{"formula": "aluminum arsenide (AlAs)", "case": "+1.5% biaxial strain in the (110) plane", "xc": "DFT (PBEsol)", "frequency of the lowest Γ-point optical mode (negative values denote imaginary frequencies) [cm⁻¹]": 342.2, "Tr(κL)/3 at room temperature [W m-1 K-1]": 68.93, "average κL at room temperature (isotopically pure) [W m-1 K-1]": 68.93, "observed": "unstrained AlAs (zincblende, F-43m): thermal conductivity 0.8 W/(cm K)"}
{"formula": "Ni2GaSi", "sg": "P4/mmm", "xc": "WC", "remark": "doubtful: it includes the strain energy of another functional's geometry", "formation energy from the elements [eV atom⁻¹]": -0.43}